r²SCAN gives CuIr<sub>2</sub>Hf in No. 123 a states at the Fermi level of 0.87 per eV per atom.
r²SCAN predicts that Ta6CrRu5 in Cmmm has a states at the Fermi level of 0.87 per eV per atom.
r²SCAN gives WNb<sub>3</sub>Zr<sub>2</sub> in No. 166 a states at the Fermi level of 1.53 per eV per atom.
r2SCAN+rVV10 gives La<sub>2</sub>GeS in No. 141 a states at the Fermi level of 0.21 per eV per atom.